Calculated properties

a-HfO2 (6.7 OH/nm²), HfCl4 adsorbed on a full inhibitor layer of methanethiol (bound by MeSH + OH* → CH3S* + H2O; 3.3 per nm²), less one molecule per cell,, in-plane cell area 1.19 nm²
functional: ωB97M-V//r2SCAN+rVV10
remark: not checked against measurements; one patch of a glass that a learned potential made
molecular adsorption energy (negative if bound): -1.78 eV

TiN (100), bare, reaction [C2H5S]* + Ru(tmm)(CO)3 → [C2H5S]Ru(tmm)(CO)2* + CO (Ru(tmm)(CO)3 = tricarbonyl(trimethylenemethane)ruthenium) at a full inhibitor layer of diethyl sulfide (bound by Et2S → C2H5S* + C2H5*; 2.2 per nm²), cell footprint 1.78 nm², gas pressure set to 10 Pa
functional: transition-state theory on rev-vdW-DF2//r2SCAN+rVV10
remark: not checked against measurements; a higher saddle may lie on the way; an unconfirmed saddle; with estimated vibrations
log10 of the reaction probability per collision (250 °C): -16.4

bare (110) face of tungsten, MoCl5 adsorbed on a full inhibitor layer of benzoic acid (bound by PhCOOH → C7H5O2* + ½ H2; 2.0 per nm²), in-plane cell area 1.48 nm²
functional: transition-state theory on rev-vdW-DF2//r2SCAN+rVV10
remark: not checked against measurements; the inhibitors move aside, over an unknown barrier; with estimated vibrations
Arrhenius activation energy of molecular desorption (400 °C): 1.28 eV
log10 of the rate constant of molecular desorption in s⁻¹ (250 °C): 5.3
log10 of the rate constant of molecular desorption in s⁻¹ (400 °C): 8.1
log10 of the rate constant of molecular desorption in s⁻¹ (550 °C): 9.8

methylated amorphous SiO2 (a model of SiOCH), with 2.8 Si-CH3 and 1.4 OH per nm², carrying the product of O-H* + Ru(dmpd)2 → O-Ru(dmpd)* + Hdmpd, H2 adsorbed, in-plane cell area 1.45 nm²
functional: transition-state theory on rev-vdW-DF2//r2SCAN+rVV10
remark: not checked against measurements; one patch of a glass that a learned potential made; the precursor's own reaction is doubtful; the slab may have a lower form
Arrhenius activation energy of molecular desorption (250 °C): 0.33 eV
log10 of the rate constant of molecular desorption in s⁻¹ (150 °C): 11.4
log10 of the rate constant of molecular desorption in s⁻¹ (250 °C): 12.2
log10 of the rate constant of molecular desorption in s⁻¹ (350 °C): 12.7
log10 of the rate constant of molecular desorption in s⁻¹ (450 °C): 13.0

bare Ru(0001), reaction Ir(acac)3 → C15H20IrO6* + H* (by C-H scission; Ir(acac)3 = tris(acetylacetonato)iridium), 1.57 nm² cell, gas at 10 Pa
functional: transition-state theory on rev-vdW-DF2//r2SCAN+rVV10
remark: this method missed its lab check on sticking probabilities; crowded by its periodic images; the adsorbed molecule has a nearly broken bond
Arrhenius activation energy of the reaction from the adsorbed state (250 °C): 1.00 eV
log10 of the rate constant of the reaction from the adsorbed state in s⁻¹ (250 °C): 3.6